Simulation summary

Crystal  Space group  Case  Method  Remark  Result
Ca₄TlSn₃  P4/mmm  -  r2SCAN, from the optical spectrum  -  Drude plasma energy ħω_p 5.82 eV
GdTiMoO₆  Pmc2₁  -  r2SCAN+U  -  formation enthalpy -2.99 eV/atom
CuGe₂P₃  Cc  -  r2SCAN+rVV10  -  formation enthalpy -0.14 eV/atom
LiMgSb  P4/nmm  -  r2SCAN+rVV10  -  ρ 3.52 g/cc; energy relative to the most stable decomposition products 92 meV per atom; cohesive energy 2.67 eV/atom
SrCuPF  P4/mmm  -  r2SCAN+rVV10  -  reflectance difference between polarizations at 1064 nm 51 points
AgAs₂  Pca2₁  -  perturbation theory (r2SCAN)  -  electronic dielectric constant supplied to AMSET 15.2
LaNiBi  F4̄3m  -  HSE06  -  calculated electronic band gap 0.55 eV
Mo₃S₃Br (011̄2) surface  R3̄  -  r2SCAN+rVV10  -  electron work function 5.00 eV
LiMg6N4  P-43m  -  PBEsol  -  formation enthalpy -0.40 eV/atom
Li₃MgHf₁₂N₁₆  C2/m  -  r2SCAN  -  reflectance difference between polarizations at 633 nm 11 points; average interband ε2 from 800 to 2500 nm 10.8; volume-normalized absorption cross-section of a small spherical particle in water, averaged over λ = 700–1350 nm 12.8 μm² per μm³; volume-normalized absorption cross-section of a small spherical particle in water, averaged over λ = 400–700 nm 26.5 μm² per μm³
ZnHfF₆  R3̄  -  r2SCAN  -  ρ 5.11 g/cc; energy relative to the most stable decomposition products 10 meV per atom; cohesive energy 5.15 eV/atom
YB  R3̄m  -  isotropic Eliashberg theory in r2SCAN  -  isotropic Eliashberg Tc 4.2 K
SrLa₃Al₆Th₄Si₆O₁₀  R3m  -  r2SCAN, with independent particles  -  extinction coefficient k of the film at 365 nm 1.97; optical constant n of the film at a wavelength of 365 nm 3.14
La2MgO4  P42/ncm  -  r2SCAN  -  calculated electronic band gap 3.64 eV
PbSn2GeTe4  Cm  temperature: 600, bands: hse06, doping: 19  Boltzmann transport at a constant relaxation time (r2SCAN's bands fitted to HSE06's, with spin-orbit coupling)  -  S (ne = 10¹⁹ cm⁻³, T = 600 K, constant τ) -294 μV/K; conductivity mass of electrons (n = 10¹⁹ cm⁻³, T = 600 K) 0.18 m₀; Fermi surface complexity factor at an electron concentration of 10¹⁹ cm⁻³ and 600 K 4.7; n-type PF_max (600 K, τ = 10 fs) 28.0 μW/(cm K²); doping-optimised n-type power factor along the most favourable axis at 600 K for a 10 fs scattering time 30.2 μW/(cm K²); peak σS² along the most favorable axis relative to σS² along the least favorable axis at equal n-type doping (600 K) 1.1
KNa₃InGa₃BiSb₁₅ (100) surface  Pm  -  r2SCAN+rVV10  may be polar  E_surf 0.55 J/m2
La₂CuThO₆  P4/mmm  temperature: 300  r2SCAN  -  τ_4ph⁻¹/τ_tot⁻¹ for heat-carrying modes (r2SCAN-BTE, T = 300 K) 4.6 %; phonon MFP at 50% of cumulative κL at 300 K from the Boltzmann transport equation with r2SCAN 18.0 nm
Cu2Ga4Te7  C2  (22-3) surface  r2SCAN+rVV10  -  E_surf 0.51 J/m2
Zn₃Ge₂Te₅  R3m  -  r2SCAN+rVV10  -  formation enthalpy -0.31 eV/atom
ordered W₀.₅Mo₀.₅GeAs  Cm  temperature: 300  HSE06  without scattering by electrons  κL along the highest-κL direction (BTE, HSE06, 300 K) 21.97 W/(m K); HSE06-BTE average κ_lat at 300 K with no isotope scattering 22.54 W/(m K); BTE-calculated a-axis lattice thermal conductivity κL at T = 300 K at the HSE06 level 21.69 W/(m K); HSE06-BTE κl ∥ b at 300 K 21.97 W/(m K); lattice thermal conductivity along the c axis at 300 K (BTE, HSE06) 20.17 W/(m K)
Ag₄Bi₂O₅  Pnna  -  r2SCAN+rVV10  -  formation enthalpy -0.45 eV/atom
HgGa₂Ge₂Si₄Se₂  P3̄m1  -  HSE06 with spin-orbit coupling where it matters, at 300 K  -  HSE06 electron DOS mass 0.60 m₀
Cs₂FeO₄  Pnma  -  r2SCAN+U  -  formation enthalpy -1.42 eV/atom
Ba₄NiO₅  Immm  -  r2SCAN+U  -  lowest optical phonon frequency 56 1/cm; ω_min of the polar optical modes 56 1/cm; Reststrahlen band width (Re ε < 0) within 30–330 cm⁻¹ 44 1/cm